Within GGA-PBEsol, Mg<sub>3</sub>CdHg<sub>2</sub>Se<sub>6</sub> in C2/m, monoclinic is found to have a softest optical mode frequency at q = 0 (negative if unstable) of 32.27 1/cm.